DFT results

tetragonal Li<sub>4</sub>Pt (I4/m)
functional: r²SCAN
Pt 5d partial density of states at the Fermi level per eV per Pt atom: 0.11

orthorhombic La<sub>5</sub>NiZn<sub>2</sub> (Pbam)
functional: r²SCAN
bare plasma frequency ω<sub>pl</sub>: 1.95 eV
Fermi-surface rms average of v<sub>F</sub>: 2.35 ×10⁵ m/s
electrical resistivity times electron MFP: 31.7 ×10⁻¹⁶ Ω m²
minimum plasma frequency: 1.48 eV
largest principal plasma frequency: 2.64 eV
resistivity × MFP along the best axis: 18.0 ×10⁻¹⁶ Ω m²

orthorhombic Sc<sub>5</sub>HfPt<sub>6</sub> (Immm)
functional: r²SCAN
(ρλ)_max (worst transport axis): 10.3 ×10⁻¹⁶ Ω m²

monoclinic C<sub>10</sub>H<sub>12</sub>Cl<sub>2</sub>CuO<sub>6</sub> (C2/c)
functional: r2SCAN+rVV10
ΔE<sub>hull</sub>: 262 meV per atom
E<sub>coh</sub>: 4.60 eV/atom
ρ: 1.96 g/cc

triclinic LiAl(PO<sub>4</sub>)(OH) (P-1)
functional: r²SCAN
aluminum 3p occupation number per atom: 0.7
occupied Al 3p band center relative to the valence band maximum: -4.98 eV
hydrogen 1s occupation number per atom: 0.3
occupied H 1s band center relative to the valence band maximum: -5.65 eV
phosphorus 3p occupation number per atom: 1.1
occupied P 3p band center relative to the valence band maximum: -5.26 eV

RbLiF3 (P21/c)
functional: r2SCAN shifted to the HSE06 gap
refractive index extrapolated to infinite wavelength: 1.86
optical permittivity ε<sub>opt</sub>: 3.47
589 nm refractive index: 2.28
zero-frequency electronic birefringence Δn(0): 0.881
Δn(589 nm): 1.563
direct absorption onset at α = 1 μm⁻¹: 2.69 eV

RbK2CoO4 (I-42m)
functional: r2SCAN+U
net magnetization: 0.00 Bohr magnetons per atom

triclinic (C<sub>4</sub>H<sub>4</sub>N<sub>2</sub>)(C<sub>4</sub>H<sub>4</sub>O<sub>4</sub>) (P-1)
functional: r2SCAN+rVV10 shifted to the HSE06 gap
refractive index at 589 nm at 36° to the c axis: 1.47
589 nm refractive index along an indicatrix axis inclined at 48° to a: 1.83
refractive index for 589 nm light polarised at an angle of 20° to the b-axis: 1.93

tetragonal Sc<sub>2</sub>RhAg (P4/mmm)
functional: r²SCAN
enthalpy of formation: -0.66 eV/atom

monoclinic SrV<sub>2</sub>(PO<sub>4</sub>)<sub>2</sub>·2H<sub>2</sub>O (C2/m)
functional: r2SCAN+U
density of states effective mass for electrons: 0.51 m0
effective density of states at the conduction band edge at 300 K: 9.1e+18 per cm³
separation between the lowest conduction band and the next one of the same spin: 0.87 eV
m<sub>h</sub>*: 9.7 m0
hole DOS mass m<sub>dh</sub>: 9.6 m0
effective valence band density of states (300 K): 7.5e+20 per cm³

Sr2MnF6 (P42/mnm)
functional: r2SCAN+U
avg. Bader vol. (Sr): 17.6 Å3
avg. Bader vol. (Mn): 10.4 Å3
avg. Bader vol. (F): 18.0 Å3

Cs2HgU3S8 (Cm)
functional: r2SCAN+rVV10
nearest-neighbour U–S distance: 2.60 Å
nearest-neighbour Hg–S distance: 2.99 Å
nearest-neighbour Cs–S distance: 3.41 Å

monoclinic SrCuIrO<sub>5</sub> (C2/c)
functional: r2SCAN+U
avg. Bader vol. (Sr): 16.2 Å3
avg. Bader vol. (Cu): 11.2 Å3
avg. Bader vol. (Ir): 10.6 Å3
avg. Bader vol. (O): 12.7 Å3

trigonal lithium praseodymium antimonide (Li3PrSb2) (P-3m1, no. 164)
functional: r²SCAN
K/G: 1.30
longitudinal sound velocity: 4.27 km/s
transverse elastic wave velocity v<sub>t</sub>: 2.63 km/s
average sound speed v<sub>avg</sub>: 2.90 km/s
Debye temperature: 306 K
minimum lattice thermal conductivity: 0.66 W/m-K

ErZnIn (P63/mmc)
functional: r²SCAN
avg. Bader vol. (Er): 17.8 Å3
avg. Bader vol. (Zn): 20.1 Å3
avg. Bader vol. (In): 27.7 Å3

Sr6PdP2N (P21/c)
functional: r2SCAN+rVV10
principal EFG component V<sub>zz</sub> at the P site: 2.03 ×10²¹ V/m²
P quadrupolar asymmetry parameter η<sub>Q</sub>: 0.92
principal EFG component V<sub>zz</sub> at the N site: 1.42 ×10²¹ V/m²
N quadrupolar asymmetry parameter η<sub>Q</sub>: 0.95
absolute value of eQV_zz/h at the nitrogen nucleus: 0.703 MHz
highest nuclear quadrupole resonance frequency of nitrogen: 0.695 MHz